First-principles data

According to GGA-PBE, a sheet of ZnIn2S4 (-1.2% biaxial strain in its plane) has an energy relative to the unstrained cell of 3.471 meV/atom and a mean in-plane stress, positive in tension of -2.146 N/m. At the DFT-LDA level, TiO2-II [Pbcn] (-1.5% uniaxial strain along [001]) shows an energy relative to the unstrained cell of 2.008 meV/atom and a uniaxial stress, positive in tension of -4.044 GPa. According to GFN1-xTB (tight binding), GeSi$_7$C$_8$ [P3m1] (strained +1.5% in shear between [1$\bar{1}$00] and [0001]) has an energy relative to the unstrained cell of 0.889 meV/atom and a shear stress of 1.661 GPa. At the GGA-PBEsol level, indium gallium zinc oxide [R3m] (-3% axial strain in the [0001] direction) shows an energy relative to the unstrained cell of 5.929 meV/atom and a uniaxial stress, positive in tension of -5.178 GPa. At the GGA-PBEsol level, a 2D slab of In$_2$SeS (biaxially strained in plane by -1.2%) shows an energy relative to the unstrained cell of 2.392 meV/atom and a mean in-plane stress, positive in tension of -0.944 N/m. At the PET-OMat-S (machine-learned potential) level, Pt$_2$Ti$_2$SiGe [P$\bar{4}$m2] (+0.8% (001) biaxial strain) shows an energy relative to the unstrained cell of 1.314 meV/atom and a mean in-plane stress, positive in tension of 1.507 GPa. According to MACE-MPA-0 (machine-learned potential), α-MoSi2 [I4/mmm] (+1.5% biaxial strain in the (110) plane, other dimensions held) has an energy relative to the unstrained cell of 11.27 meV/atom and a mean in-plane stress, positive in tension of 8.520 GPa. At the MACE-MPA-0 (machine-learned potential) level, SnIn$_6$ [C2/m] (+0.75% (001) biaxial strain) (remark: doubtful: it relaxed to a cell whose proportions differ from the given one's by over 8%) shows an energy relative to the unstrained cell of 0.217 meV/atom and a mean in-plane stress, positive in tension of 0.178 GPa.